DFT results

Task: estimate the RPBE//r2SCAN+rVV10 result for the removal of one surface atom as PBr3(g) on initially bare InP(110), after adsorbing 16.3 Br per nm² (1.47 nm² cell) (remark: not checked against measurements; a lower structure may exist; a rebuilt layer, which a real surface needn't reach; an upper bound).
Answer: removal energy (at the easiest site found, with any ligands taken from the surface) -1.90 eV

Task: estimate the r2SCAN+rVV10 result for the removal of one surface atom as H2O(g) on OH-terminated MgO(111) (initial bridging hydroxyl density 13.1 nm⁻²) with HCl adsorbed at a coverage of 4.4 nm⁻² (cell area 0.92 nm²) (remark: not checked against measurements; a rebuilt layer, which a real surface needn't reach; an upper bound).
Answer: removal energy (at the easiest site found, with any ligands taken from the surface) 0.92 eV

Task: estimate the RPBE//r2SCAN+rVV10 result for the removal of one surface atom as Ru(g) on initially bare Ru(10-10), after adsorbing 8.7 H per nm² (0.92 nm² cell) (remark: not checked against measurements; an upper bound; its electronic state is in doubt; r2SCAN+rVV10's magnetism here may be an artefact).
Answer: removal energy (at the easiest site found, with any ligands taken from the surface) 7.15 eV

Q: What does r2SCAN+rVV10 give for the removal of one surface atom as VCl4(g) on initially bare VN(100) after substitution of 3.0 N per nm², each by 3 Cl (cell area 0.67 nm²) (remark: not checked against measurements; a rebuilt layer, which a real surface needn't reach; an upper bound; its electronic state is in doubt)?
A: The removal energy (at the easiest site found, with any ligands taken from the surface) is 3.68 eV.

Q: What does r2SCAN+rVV10 give for the removal of one surface atom as SiH4(g) on H-saturated 4H-SiC(0001) (one H on each topmost Si) after 12.2 H/nm² of adsorption (cell area 0.98 nm²) (remark: not checked against measurements; a rebuilt layer, which a real surface needn't reach; an upper bound; on the hexagonally stacked one of this polytype's two terraces)?
A: The removal energy (at the easiest site found, with any ligands taken from the surface) is 0.55 eV.

Q: What does HSE06//r2SCAN+rVV10 give for the removal of one surface atom as SiF2(g) on Si(111), with one F on each top Si atom, after adsorbing 10.4 F per nm² (1.15 nm² cell) (remark: not checked against measurements; a rebuilt layer, which a real surface needn't reach; an upper bound)?
A: The removal energy (at the easiest site found, with any ligands taken from the surface) is 1.23 eV.

Task: estimate the RPBE//r2SCAN+rVV10 result for the removal of one surface atom as SiCl4(g) on α-quartz SiO2(0001) with 9.7 geminal silanols per nm², after replacing 6.3 OH per nm² by Cl (cell area 1.44 nm²) (remark: not checked against measurements; a rebuilt layer, which a real surface needn't reach; an upper bound).
Answer: removal energy (at the easiest site found, with any ligands taken from the surface) 0.33 eV

Task: estimate the rev-vdW-DF2//r2SCAN+rVV10 result for the removal of one surface atom as ZrF(g) on initially bare ZrN(100) after substitution of 4.8 N per nm², each by 3 F (cell area 0.84 nm²) (remark: not checked against measurements; a rebuilt layer, which a real surface needn't reach; an upper bound).
Answer: removal energy (at the easiest site found, with any ligands taken from the surface) 5.07 eV

Q: What does RPBE//r2SCAN+rVV10 give for the removal of one surface atom as Si(g) on Si0.5Ge0.5(100) with 19.6 O atoms per nm² adsorbed onto its 2×1 phase of doubly H-occupied dimers (one H on each atom) (cell area 1.23 nm²) (remark: not checked against measurements; a rebuilt layer, which a real surface needn't reach; an upper bound; one random arrangement of the alloy)?
A: The removal energy (at the easiest site found, with any ligands taken from the surface) is 7.18 eV.

Q: What does r2SCAN+rVV10 give for the removal of one surface atom as CCl4(g) on Cl-covered diamond(100) at 7.9 Cl atoms/nm², starting from the clean (2×1) symmetric-dimer surface (cell area 1.01 nm²) (remark: not checked against measurements; an upper bound; r2SCAN+rVV10's magnetism here may be an artefact)?
A: The removal energy (at the easiest site found, with any ligands taken from the surface) is 9.76 eV.

Task: estimate the HSE06//r2SCAN+rVV10 result for the removal of one surface atom as GaBr3(g) on Br adsorbed on clean GaAs(110), coverage 8.9 nm⁻² (cell area 1.35 nm²) (remark: not checked against measurements; a rebuilt layer, which a real surface needn't reach; an upper bound).
Answer: removal energy (at the easiest site found, with any ligands taken from the surface) 0.24 eV

Q: What does r2SCAN+rVV10 give for the removal of one surface atom as SiF4(g) on amorphous Si2N2O with 1.7 NH2, 3.4 OH and 3.4 NH per nm², after adsorbing 6.8 HF per nm² (1.18 nm² cell) (remark: not checked against measurements; a rebuilt layer, which a real surface needn't reach; an upper bound; one patch of a glass that a learned potential made; the starting surface has a lower form)?
A: The removal energy (at the easiest site found, with any ligands taken from the surface) is 2.15 eV.